Simulation summary

## bare GaAs(110) surface, surface As atom (bonded to 3 Ga, and to Sn of the adsorbate; 0.4 Å below the adsorbate-free surface's top heavy atom) beside intact adsorbed Sn(NMe2)4, coverage 0.74 per nm²
r2SCAN+rVV10 results
remark: partly dissociated, with a bond stretched by over 18%
shortest bond length As-Ga: 2.43 Å
longest bond length As-Ga: 2.47 Å
bond length As-Sn (to the adsorbate): 2.65 Å